Compound  Space group  System  Method  Remark  Specific surface energy [J/m²]
(001)-oriented Cu₂CdSnTe₃Se surface  Cm, No. 8  -  r²SCAN+rVV10  may be polar  0.68
HfNb₅ intermetallic  Cmmm, No. 65  (131) face  DFT-r2SCAN  -  2.11
strontium thulium niobium oxide (Sr₂TmNbO₆)  Imm2, No. 44  (100) face  DFT-r2SCAN  -  1.10
(111̄)-oriented CsSb₂F₇ surface  C2/c, No. 15  -  DFT-r2SCAN  -  0.13
HfCrB4  Cmmm  (221) surface  DFT-r2SCAN  -  2.49
Sc6NiTe2  P-62m  (21-30) surface  r²SCAN+rVV10  -  1.15
Y₂Rh₃Ga₉ intermetallic  Cmcm, No. 63  (110) face  DFT-r2SCAN  -  1.37
(011̄8)-oriented CdZnTeS surface  R3m, No. 160  -  r²SCAN+rVV10  -  0.50
scandium magnesium nitride (Sc₃MgN)  Pm3̄m, No. 221  (210) face  DFT-r2SCAN  -  1.63
Sc₅MgIn₃ intermetallic  P6₃/mcm, No. 193  (101̄0) face  DFT-r2SCAN  -  1.17
Hf2Te3  R-3  (11-20) surface  DFT-r2SCAN  -  0.59
Y3VO6  Cmc21  (110) surface  DFT-r2SCAN  -  1.04
(031)-oriented CaGe₆N₈ surface  Imm2, No. 44  -  DFT-r2SCAN  may be polar  1.59
silver cadmium aluminum selenide (AgCd₂AlSe₄)  I4̄2m, No. 121  (001) face  DFT-r2SCAN  -  0.43
Mg₂Pt₂Ga intermetallic  Immm, No. 71  (103) face  DFT-r2SCAN  -  1.21
scandium germanide (ScGe₂)  Cmcm, No. 63  (061) face  DFT (LDA)  -  1.31
Ba3SrMg4F16  Cm  (40-1) surface  DFT-r2SCAN  -  0.68
Zn2TeSe  P-4m2  (100) surface  r²SCAN+rVV10  -  0.47
(101̄0)-oriented Ti₆ON surface  P3̄1c, No. 163  -  DFT-r2SCAN  -  2.09
sodium palladium sulfide (Na₂PdS₂)  Cmc2₁, No. 36  (001) face  r²SCAN+rVV10  -  0.41
Tb7NiI12  R-3  (21-31) surface  DFT-r2SCAN  -  0.22
(001)-oriented ordered MgSe₀.₂S₀.₈ surface  I4/mmm, No. 139  -  DFT-r2SCAN  -  0.39
rhombohedral La2NiMnO6  R-3  (0001) surface  DFT-r2SCAN  -  1.50
PtAu2Sn4  C2/m  (100) surface  r²SCAN+rVV10  -  1.08
titanium tin oxide (Ti₂SnO₆)  P4₂/mnm, No. 136  (100) face  r²SCAN+rVV10  -  1.27
praseodymium iridium oxide (Pr₆IrO₁₂)  R3̄, No. 148  (213̄1) face  DFT-r2SCAN  -  0.88
(112̄1)-oriented RaGe₄O₉ surface  P321, No. 150  -  DFT-r2SCAN  -  0.93
(102)-oriented In₂GeS surface  I4̄2d, No. 122  -  r²SCAN+rVV10  -  0.67
lutetium zirconium germanide (LuZrGe₄)  Amm2, No. 38  (110) face  DFT-r2SCAN  -  1.30
iron aluminum boride (Fe₁₀Al₆B)  P3̄1m, No. 162  (0001) face  DFT-r2SCAN  -  1.95
(102)-oriented stannite Cu₂HgGeS₄ surface  -  -  DFT-r2SCAN  -  0.47
(101)-oriented Ag₂MgSiTe₄ surface  I4̄, No. 82  -  DFT-r2SCAN  -  0.30